{"compound": "a regular Si-Si bond near the interface of Si4O5N2 on Si(001)", "system": "0.1 Å into the amorphous Si4O5N2 from interface 2, at a site bonded to 1 N + 3 Si", "method": "HSE06 hybrid DFT", "remark": "one site in one model", "shortest distance across the site, Si-Si (charge state 0) [Å]": 2.27}